DFT results

crystal, space group, theory, magnetization M [μ_B/atom]
Au2SbAsTe2, P21/c, DFT (r2SCAN), 0.00